Computed values

At the r2SCAN+U+rVV10 and HSE06 level, monoclinic vanadyl molybdate (VMoO5) (space group Cm, monoclinic) shows an electronic permittivity of 8.04, an ionic permittivity of 5.60, a refractive index of 2.84, a birefringence of 1.837, a reflectance below the gap of 0.229 and an electronic polarisability of 15.1 Å³ per formula unit.
At the HSE06+SOC level, hole-type charge carriers in hexagonal barium nonahydridorhenate (BaReH9) (space group P6_3/mmc, hexagonal) shows a Seebeck coefficient at 900 K (doping 1e+18 per cm³) of 654 μV/K, a Seebeck coefficient at 900 K (doping 1e+19 per cm³) of 457 μV/K, a Seebeck coefficient at 900 K (doping 1e+20 per cm³) of 271 μV/K and a Seebeck coefficient at 900 K (doping 1e+21 per cm³) of 128 μV/K.
According to r2SCAN+rVV10, Ba2YInSe5 (space group Cmc21) (at 300 K) has a frequency below which heat is carried (50%) of 36 cm-1 and a frequency below which heat is carried (90%) of 92 cm-1.
According to DFT-r2SCAN, hexagonal MgNb3S6 (space group P6_322, hexagonal) has a superconducting temperature at other mu star (0.10) of 1.7 K and a superconducting temperature at other mu star (0.16) of 0.36 K.
According to DFT-r2SCAN, monoclinic ZrSnO4 (space group C2/c, monoclinic) has a vibrational free energy (50 K) of 70 meV/atom, a vibrational free energy (100 K) of 68 meV/atom, a vibrational free energy (200 K) of 61 meV/atom, a vibrational free energy (298 K) of 46 meV/atom, a vibrational free energy (600 K) of -35 meV/atom and a vibrational free energy (1000 K) of -197 meV/atom.
According to DFT-r2SCAN, tetragonal ordered AlAs0.5P0.5 (space group P-4m2, tetragonal) (T = 600 K) has a frequency below which heat is carried (50%) of 73 cm-1 and a frequency below which heat is carried (90%) of 162 cm-1.
At the r2SCAN+U level, tetragonal cerium oxytelluride (Ce2O2Te) (space group I4/mmm, tetragonal) (remark: without LO-TO splitting) shows a top optical phonon of 423 cm⁻¹.
According to DFT-r2SCAN, monoclinic ScVO2(SeO3)2 (space group P2_1/c, monoclinic) has a hole Frohlich coupling of 7.52 and a mean longitudinal polar phonon of 62 meV.
According to r2SCAN+SOC, conduction electrons in monoclinic KAsOF4 (space group P2_1/c, monoclinic) has a Seebeck coefficient at 300 K (doping 1e+18 per cm³) of -471 μV/K, a Seebeck coefficient at 300 K (doping 1e+19 per cm³) of -277 μV/K, a Seebeck coefficient at 300 K (doping 1e+20 per cm³) of -110 μV/K and a Seebeck coefficient at 300 K (doping 1e+21 per cm³) of -25 μV/K.
According to DFT-r2SCAN, Na5TbMo4O16 (space group I41/a) has a static permittivity of 7.6.
According to DFT-r2SCAN, monoclinic RbBe2F5 (space group C2, monoclinic) (remark: signs depend on the cell's orientation) has an electrons' part of the Pockels coefficient (r43) of 0.06 pm/V, an electrons' part of the Pockels coefficient (r32) of 0.06 pm/V, an electrons' part of the Pockels coefficient (r63) of -0.02 pm/V, an electrons' part of the Pockels coefficient (r52) of -0.02 pm/V, an electrons' part of the Pockels coefficient (r12) of -0.10 pm/V and an electrons' part of the Pockels coefficient (r41) of -0.02 pm/V.
At the r2SCAN+U level, monoclinic SrFe(PO4)F2 (space group P2_1/c, monoclinic) (T = 300 K) shows a lattice thermal conductivity (a) of 1.6 W/(m K), a lattice thermal conductivity (b) of 0.86 W/(m K) and a lattice thermal conductivity (c) of 1.7 W/(m K).